Computed values

Q: What does r²SCAN, Reuss's bound at 300 K give for CrAcSrO4 [I4mm, no. 107]?
A: The Reuss bulk modulus at 300 K by r2SCAN is 143.0 GPa.

Task: estimate the r²SCAN, Reuss's bound at 300 K result for ZnMg2N2 [I4/mmm, no. 139].
Answer: Reuss bulk modulus at 300 K by r2SCAN 111.3 GPa

Task: estimate the r²SCAN, Reuss's bound at 300 K result for CuSrNa [Cmcm, no. 63].
Answer: Reuss bulk modulus at 300 K by r2SCAN 11.0 GPa

Task: estimate the r²SCAN, Reuss's bound at 300 K result for Cu2Y [Imma, no. 74].
Answer: Reuss bulk modulus at 300 K by r2SCAN 78.4 GPa

Q: What does r²SCAN, Reuss's bound at 300 K give for ordered HfGe0.125Si0.875 [P-1, no. 2]?
A: The Reuss bulk modulus at 300 K by r2SCAN is 151.2 GPa.

Q: What does r²SCAN, Reuss's bound at 300 K give for antiperovskite PbLa3C?
A: The Reuss bulk modulus at 300 K by r2SCAN is 61.8 GPa.

Q: What does r²SCAN, Reuss's bound at 300 K give for In2CuSm [Cmcm, no. 63]?
A: The Reuss bulk modulus at 300 K by r2SCAN is 69.6 GPa.

Task: estimate the r²SCAN, Reuss's bound at 300 K result for Al4Zr2C5 [R-3m, no. 166].
Answer: Reuss bulk modulus at 300 K by r2SCAN 186.8 GPa

Q: What does r²SCAN, Reuss's bound at 300 K give for GaInZnO4 [R3m, no. 160]?
A: The Reuss bulk modulus at 300 K by r2SCAN is 174.3 GPa.

Task: estimate the r²SCAN, Reuss's bound at 300 K result for spinel Mn2ZnO4.
Answer: Reuss bulk modulus at 300 K by r2SCAN 145.1 GPa
Measurements on Mn2ZnO4 (I41/amd) find a bulk modulus of 197 GPa.

Task: estimate the r²SCAN, Reuss's bound at 300 K result for Ca2HfO4 [Pbam].
Answer: Reuss bulk modulus at 300 K by r2SCAN 128.4 GPa

Task: estimate the r²SCAN, Reuss's bound at 300 K result for LaYAl4 [F-43m].
Answer: Reuss bulk modulus at 300 K by r2SCAN 73.1 GPa

Q: What does r²SCAN, Reuss's bound at 300 K give for rhombohedral AlPrO3?
A: The Reuss bulk modulus at 300 K by r2SCAN is 196.6 GPa.

Task: estimate the r²SCAN, Reuss's bound at 300 K result for Magnéli phase V8O15.
Answer: Reuss bulk modulus at 300 K by r2SCAN 199.2 GPa

Task: estimate the r²SCAN, Reuss's bound at 300 K result for InLa2Te [Cmcm, no. 63].
Answer: Reuss bulk modulus at 300 K by r2SCAN 50.8 GPa

Task: estimate the r²SCAN, Reuss's bound at 300 K result for ordered Mg0.5Zn0.5Te0.5Se0.5 [R3m, no. 160].
Answer: Reuss bulk modulus at 300 K by r2SCAN 47.6 GPa

Q: What does r²SCAN, Reuss's bound at 300 K give for Sc2Si [Pnma]?
A: The Reuss bulk modulus at 300 K by r2SCAN is 81.2 GPa.

Task: estimate the r²SCAN, Reuss's bound at 300 K result for MnP-type PdSi.
Answer: Reuss bulk modulus at 300 K by r2SCAN 153.8 GPa

Task: estimate the r²SCAN, Reuss's bound at 300 K result for beta-Mg2Si.
Answer: Reuss bulk modulus at 300 K by r2SCAN 55.3 GPa
In experiments on Mg2Si (Fm-3m), the bulk modulus is 55 GPa.

Q: What does r²SCAN, Reuss's bound at 300 K give for W2Ti3O12 [Pbcn, no. 60]?
A: The Reuss bulk modulus at 300 K by r2SCAN is 58.5 GPa.

Task: estimate the r²SCAN, Reuss's bound at 300 K result for AlFe3 [Fm-3m, no. 225].
Answer: Reuss bulk modulus at 300 K by r2SCAN 143.5 GPa
Measurements on it find a bulk modulus of 136 GPa (298 K, isothermal).

Task: estimate the r²SCAN, Reuss's bound at 300 K result for Ti4MoC5 [R-3m].
Answer: Reuss bulk modulus at 300 K by r2SCAN 270.9 GPa

Q: What does r²SCAN, Reuss's bound at 300 K give for Mn3Mo3C [Fd-3m, no. 227]?
A: The Reuss bulk modulus at 300 K by r2SCAN is 171.5 GPa.

Q: What does r²SCAN, Reuss's bound at 300 K give for UTcC2 [Pnma]?
A: The Reuss bulk modulus at 300 K by r2SCAN is 240.5 GPa.